DFT results

formula; system; method; remark; result
amorphous Si3N4 with 4.3 NH2 and 4.3 NH per nm²; "reaction N-H* + Ru(PhEt)(Et-chd) → N-Ru(Et-chd)(PhEt·H)* (Ru(PhEt)(Et-chd) = (1-ethyl-1,4-cyclohexadiene)(ethylbenzene)ruthenium) at a full inhibitor layer of butanal (bound by butanal → C4H8O*; 0.9 per nm²), 1.16 nm² cell"; HSE06-D3(BJ)//r²SCAN+rVV10; "not checked against measurements; an unconfirmed saddle; its edge-sharing tetrahedra may be unusually reactive; one patch of a glass that a learned potential made; the slab has a lower form"; "TS energy relative to separated reactants 1.15 eV; surface reaction barrier starting from the adsorbed state 2.32 eV; inhibitor-induced shift in transition-state energy (inhibited minus uninhibited surface, each at its best site) 0.17 eV"
a-Al2O3 with a surface OH coverage of 7.2 per nm²; "reaction O-[C3H9Si]* + AlMe3 → O-AlMe2* + [C3H9Si]Me (AlMe3 = trimethylaluminium) at a full inhibitor layer of (dimethylamino)trimethylsilane (bound by SiMe3(NMe2) + H* → SiC3H9* + C2H7N; 2.7 per nm²), cell footprint 1.11 nm²"; rev-vdW-DF2//r²SCAN+rVV10; "not checked against measurements; one patch of a glass that a learned potential made; the slab has a lower form"; "TS energy relative to separated reactants 0.69 eV; surface reaction barrier starting from the adsorbed state 1.34 eV; energy of the adsorbed products relative to the separated reactants -0.47 eV; reaction energy from the separated reactants to the separated products 0.02 eV"
SiO2 (amorphous, Si-CH3 surface density 4.1/nm²); reaction C-H* + RuO4 → C-(RuO4·H)*, cell footprint 1.45 nm²; HSE06-D3(BJ)//r²SCAN+rVV10; "r2SCAN+rVV10 missed its lab check on barriers; may include the release of crowding strain; one patch of a glass that a learned potential made; the slab may have a lower form"; TS energy relative to separated reactants 0.66 eV
pristine (100) surface of TiN; "reaction [C6H6N]* + Mo(NtBu)2(NMe2)2 → NMe2* + [C6H6N]Mo(NtBu)2(NMe2) (Mo(NtBu)2(NMe2)2 = bis(tert-butylimido)bis(dimethylamido)molybdenum) at a full inhibitor layer of aniline (bound by aniline → C6H6N* + ½ H2; 4.5 per nm²), cell footprint 1.78 nm²"; optB88-vdW//r²SCAN+rVV10; "not checked against measurements; from a constrained structure, not a true saddle"; TS energy relative to separated reactants 5.15 eV